Calculated properties

* H_i near the SiO2/Si0.75Ge0.25(110) interface, Si0.75Ge0.25 strained to Si, 5.2 Å into the amorphous SiO2 from interface 2, bonded to 1 O at charge +1, bonded to 1 Si at charge -1: HISS (remark: one site in one model; one charge is only metastable; the same calculation in HSE06 missed its lab check) +1/0 CTL relative to the Si0.75Ge0.25 VBM 1.63 eV, +1/-1 CTL relative to the Si0.75Ge0.25 VBM 1.17 eV
* interstitial H near the interface of pseudomorphic Si0.75Ge0.25 on Si(001), 1.3 Å into the Si from interface 1, bonded to 2 Si at charge +1, bonded to 1 Si at charge -1: TASK (remark: one site in one model; the same calculation in HSE06 missed its lab check) +1/-1 CTL relative to the Si0.75Ge0.25 VBM 0.40 eV
* Si vacancy with added H near the interface of HfO2/SiO2 on Si0.75Ge0.25(001) strained to Si, 3.1 Å into the Si0.75Ge0.25 from interface 1, the upper (001) face of Si0.75Ge0.25 against SiO2: TASK (remark: one site in one model; a metastable level in HSE06; the same calculation in HSE06 missed its lab check) 0/-1 CTL relative to the Si0.75Ge0.25 VBM 0.27 eV